## NiSrGe [P4/nmm]
PBEsol results
c-axis resistivity scaling figure of merit (ρ0λ): 32.14 10⁻¹⁶ Ω m²
Poisson's ratio νH in the Hill approximation: 0.242
longitudinal sound velocity vl (polycrystalline): 3.406 km/s
polycrystalline shear wave velocity: 1.987 km/s
elastic Debye temperature θD: 236.7 K

## SrLa [P4/nmm], on the lattice of CaLa
PBEsol results
c-axis resistivity scaling figure of merit (ρ0λ): 57.79 10⁻¹⁶ Ω m²

## InTi3Si2 [P4/mmm]
r2SCAN results
c-axis resistivity scaling figure of merit (ρ0λ): 33.54 10⁻¹⁶ Ω m²

## Zn2AgMg [P4/mmm], fixed MgPdZn2 cell
PBEsol results
c-axis resistivity scaling figure of merit (ρ0λ): 8.742 10⁻¹⁶ Ω m²

## Ti2ScN3 [P-3m1], fixed ScHf2N3 cell
r2SCAN results
c-axis resistivity scaling figure of merit (ρ0λ): 29.55 10⁻¹⁶ Ω m²

## CdAg3 [P-6m2]
r2SCAN results
c-axis resistivity scaling figure of merit (ρ0λ): 9.218 10⁻¹⁶ Ω m²

## Y2S [P4/nmm], fixed Sc2S cell
r2SCAN results
remark: doubtful: two programs disagree under PBEsol
c-axis resistivity scaling figure of merit (ρ0λ): 27.49 10⁻¹⁶ Ω m²

## Sn2Ag [P63/mmc]
r2SCAN results
c-axis resistivity scaling figure of merit (ρ0λ): 9.032 10⁻¹⁶ Ω m²

## GaNi3La2 [P-6m2]
r2SCAN results
c-axis resistivity scaling figure of merit (ρ0λ): 29.13 10⁻¹⁶ Ω m²

## Ru4Ti [I4/m]
r2SCAN results
c-axis resistivity scaling figure of merit (ρ0λ): 5.782 10⁻¹⁶ Ω m²

## AlZr2Hf [P4/mmm]
r2SCAN results
c-axis resistivity scaling figure of merit (ρ0λ): 16.51 10⁻¹⁶ Ω m²

## Nb2TiNi [P4mm]
r2SCAN results
c-axis resistivity scaling figure of merit (ρ0λ): 29.69 10⁻¹⁶ Ω m²

## AgLaSb [P63/mmc]
r2SCAN results
c-axis resistivity scaling figure of merit (ρ0λ): 14.06 10⁻¹⁶ Ω m²

## Ta3W2 [I4/mmm]
r2SCAN results
c-axis resistivity scaling figure of merit (ρ0λ): 9.005 10⁻¹⁶ Ω m²

## AlGa2MgLa [I-4m2]
r2SCAN results
c-axis resistivity scaling figure of merit (ρ0λ): 12.27 10⁻¹⁶ Ω m²

## Ir2NbTiY [I-4m2]
r2SCAN results
c-axis resistivity scaling figure of merit (ρ0λ): 17.01 10⁻¹⁶ Ω m²

## Cu2LaMgGe2 [P-3m1], fixed MgLaPd2Ge2 cell
r2SCAN results
c-axis resistivity scaling figure of merit (ρ0λ): 14.85 10⁻¹⁶ Ω m²

## SnZn2La3 [P4/mmm], fixed La3Zn2Al cell
PBEsol results
c-axis resistivity scaling figure of merit (ρ0λ): 16.99 10⁻¹⁶ Ω m²

## In4Rb [I4/mmm]
PBEsol results
c-axis resistivity scaling figure of merit (ρ0λ): 50.17 10⁻¹⁶ Ω m²

## Pt3LaP [P4mm]
r2SCAN results
c-axis resistivity scaling figure of merit (ρ0λ): 15.06 10⁻¹⁶ Ω m²

## Al3PdSr [I4mm]
r2SCAN results
c-axis resistivity scaling figure of merit (ρ0λ): 14.41 10⁻¹⁶ Ω m²

## BaMgPtGe2 [I-4m2]
r2SCAN results
c-axis resistivity scaling figure of merit (ρ0λ): 23.52 10⁻¹⁶ Ω m²

## Al2AgPtTi2 [P-6m2]
PBEsol results
c-axis resistivity scaling figure of merit (ρ0λ): 4.627 10⁻¹⁶ Ω m²

## Zn3Cd [R-3m], on the lattice of Zn3In
PBEsol results
c-axis resistivity scaling figure of merit (ρ0λ): 8.676 10⁻¹⁶ Ω m²